{"formula": "CaCoF5", "sg": "No. 14", "xc": "r2SCAN+U", "zz component of the Ca electric-field-gradient tensor in its principal axis system [×10²¹ V/m²]": -1.55, "asymmetry parameter of the electric field gradient at Ca": 0.99, "modulus of the calcium nuclear quadrupole coupling e²Qq/h [MHz]": 1.53, "highest pure quadrupole resonance frequency of calcium [MHz]": 0.293, "zz component of the Co electric-field-gradient tensor in its principal axis system [×10²¹ V/m²]": 20.6, "asymmetry parameter of the electric field gradient at Co": 0.48}
{"formula": "V4C2AsS", "sg": "No. 187", "xc": "DFT-r2SCAN", "real dielectric function ε1(633 nm)": -2.1, "ε2 at 633 nm": 17}
{"formula": "Fe3Co5", "sg": "No. 123", "xc": "DFT-r2SCAN", "Js [T]": 2.33, "spin polarization at the Fermi level [%]": -65}
{"formula": "MnCu6Ga", "sg": "No. 187", "xc": "DFT-r2SCAN", "average Bader volume of Mn [Å3]": 11.2, "average Bader volume of Cu [Å3]": 12.3, "average Bader volume of Ga [Å3]": 12.8}
{"formula": "Tl2CaCoF6", "sg": "No. 166", "xc": "r2SCAN+U", "hole effective density of states (Nv) at 300 K [cm^-3]": 3.3e+21, "energy offset ΔE to the next same-spin valence band [eV]": 0.00, "absolute energy difference between the majority- and minority-spin VBMs [eV]": 0.91}
{"formula": "C6H4MoN6O8Zn2", "sg": "No. 121", "xc": "r2SCAN with spin–orbit coupling", "energy separation of the spin-split valence bands [meV]": 0.00, "SOC-induced conduction-band spin splitting [meV]": 0.00}
{"formula": "SrCoN", "sg": "P42/mmc", "xc": "DFT-r2SCAN", "fraction of incident sunlight absorbed by an opaque specimen [%]": 62, "daylight transmission at 10 nm thickness [%]": 28, "width of the photon-energy range with hyperbolic dispersion [eV]": 0.00, "average interband contribution to Im(ε) in the 800–2500 nm range": 9.2}
{"formula": "LaPuN2I", "sg": "No. 11", "xc": "DFT-r2SCAN", "energy offset ΔE to the next same-spin valence band [eV]": 0.04}
{"formula": "CsCuHfTe3", "sg": "No. 11", "xc": "r2SCAN+rVV10", "average Bader volume of Cs [Å3]": 38.3, "average Bader volume of Cu [Å3]": 15.3, "average Bader volume of Hf [Å3]": 14.9, "average Bader volume of Te [Å3]": 41.5}
{"formula": "MgIn2Po4", "sg": "No. 121", "xc": "r2SCAN+rVV10", "modulus of the indium nuclear quadrupole coupling e²Qq/h [MHz]": 25.8, "highest pure quadrupole resonance frequency of indium [MHz]": 4.30, "zz component of the Po electric-field-gradient tensor in its principal axis system [×10²¹ V/m²]": -67.3, "asymmetry parameter of the electric field gradient at Po": 0.44}
{"formula": "Ba2MgPuO6", "sg": "No. 225", "xc": "r2SCAN shifted to the HSE06 gap", "refractive index in the long-wavelength limit": 2.06, "ε∞": 4.22, "589 nm refractive index": 2.12, "lowest photon energy with direct absorption coefficient α_dir ≥ 1 μm⁻¹ [eV]": 2.87, "calculated absorption edge offset above Eg [eV]": 0.15, "lowest photon energy with direct absorption coefficient α_dir ≥ 10 μm⁻¹ [eV]": 4.05}
{"formula": "ordered Na1.5Li1.5TiF6", "sg": "No. 2", "xc": "r2SCAN+U", "heat of formation [eV per atom]": -3.36}